First-principles data

[hybrid DFT (HSE06)] ordered GeTe0.8S0.2 (space group Imm2): calculated VBM–CBM gap = 0.55 eV
[r2SCAN+U] NpB3F12 (space group P63/m): size of the spin moment per neptunium atom with spin-orbit interaction included = 3.45 Bohr magnetons, net spin magnetic moment including spin–orbit interaction = 3.88 μB per formula unit
[DFT (r2SCAN)] HgIrTi6 (space group Pm-3): Ti 3d projected DOS at the Fermi level (states/eV per Ti atom) = 0.84, Ir 5d projected DOS at the Fermi level (states/eV per Ir atom) = 0.25, Hg 5d projected DOS at the Fermi level (states/eV per Hg atom) = 0.042
[DFT (r2SCAN)] NbPN3 (space group Amm2): electric field gradient V_zz at Nb = 16.0 ×10²¹ V/m², quadrupole asymmetry parameter for niobium = 0.18, modulus of the niobium nuclear quadrupole coupling e²Qq/h = 124 MHz, highest ν_NQR(Nb) = 20.6 MHz, electric field gradient V_zz at P = -5.80 ×10²¹ V/m², quadrupole asymmetry parameter for phosphorus = 0.25
[DFT (r2SCAN)] Y6CSe5 (space group C2/m): mean Y Bader volume = 15.8 Å3, mean C Bader volume = 22.6 Å3, mean Se Bader volume = 31.4 Å3
[r2SCAN+rVV10] Al2Fr2Sb3 (space group C2/m): volume per atom = 37.3 Å³ per atom
[DFT (r2SCAN)] Ta2NbFe8Al (space group P3m1): size of the spin moment per niobium atom with spin-orbit interaction included = 0.37 Bohr magnetons, net spin magnetic moment including spin–orbit interaction = 15.93 μB per formula unit
[DFT (r2SCAN)] MnHfAs2 (space group P-3m1): absorption cross section per unit volume of a small sphere in water from 400 to 700 nm = 17 μm²/μm³, absorption cross section per unit volume of a small sphere in water from 700 to 1350 nm = 5.7 μm²/μm³